{"compound": "tetragonal cupric oxide (CuO)", "space_group": "P4_2/mmc", "system": "constrained to the AgO lattice", "method": "PBEsol+DMFT", "largest local d moment surviving at long times in the paramagnet [μB]": 0.897, "largest instantaneous d-shell magnetic moment [μB]": 0.962}
{"compound": "tetragonal GeHfLa", "space_group": "P4/nmm", "method": "PET-OMat-S (machine-learned potential)", "lowest optical phonon frequency at Γ (imaginary shown as negative) [1/cm]": 72.98}
{"compound": "TaNi2B2", "space_group": "I4/mmm", "method": "r²SCAN", "ρ(300 K) [uOhm cm]": 12.6}
{"compound": "cubic Co7In", "space_group": "Fm-3m", "method": "HSE", "remark": "doubtful: the cell isn't fully relaxed", "lowest optical phonon frequency at Γ (imaginary shown as negative) [1/cm]": 116.8}
{"compound": "orthorhombic GaInSb2Te6", "space_group": "Imm2", "method": "GGA-PBEsol", "atomic volume [A^3/atom]": 29.4}
{"compound": "RbAgZnSe2", "space_group": "Cmme", "method": "HSE", "unit-cell parameter a [angstrom]": 6.142, "b-axis lattice constant [angstrom]": 14.11, "lattice constant c [angstrom]": 6.678, "density [g/cc]": 4.782, "average distance from each atom to its closest neighbor [angstrom]": 2.711, "mean interatomic distance between silver and its 2 nearest neighbouring atoms [angstrom]": 2.490}
{"compound": "trigonal AsIn6P3Sb2", "space_group": "P3m1", "method": "PET-OMAD-S (machine-learned potential)", "lowest optical phonon frequency at Γ (imaginary shown as negative) [1/cm]": 24.20, "directionally averaged lattice thermal conductivity κL at 300 K [W/mK]": 6.156, "in-plane (⊥ c) lattice thermal conductivity at 300 K [W/mK]": 7.007, "c-axis lattice thermal conductivity at 300 K [W/mK]": 4.456, "directionally averaged lattice thermal conductivity at 300 K without isotope scattering [W/mK]": 6.171}
{"compound": "tetragonal Mg3Te5Zn2", "space_group": "I-4m2", "method": "B1WC", "calculated min. direct gap [eV]": 2.502}